| crystal | space group | case | method | result |
|---|---|---|---|---|
| PtS₆V₂ | C2/m | -1% [010] uniaxial strain | PBEsol+DMFT | calculated energy band gap 0.00 eV |
| As₄Hf₃ | C2/m | - | PET-MAD-S 1.6 (machine-learned potential) | Hill-averaged shear modulus GH 62.81 GPa; VRH-averaged elastic modulus E 151.7 GPa; Poisson's ratio (Voigt–Reuss–Hill average) 0.208; longitudinal acoustic velocity (polycrystalline average) 4.294 km/s; polycrystalline shear wave velocity 2.608 km/s; elastic-constant Debye temperature TD 308.8 K |
| Li₇Mn₅O₁₂ | P2/m | ε_biax = -3% in the (100) plane | DFT-PBEsol | maximum first-shell Mn–neighbour separation r_max 1.952 Å; ε⊥ (normal to the (100) plane) 1.632 % |
| LaO₄Pt | P1̄ | constrained to the LaNiO₄ lattice | optB88-vdW | near-Fermi-level density of states (DOS, window half-width ≈ 0.2 eV) 0.563 states/eV per atom |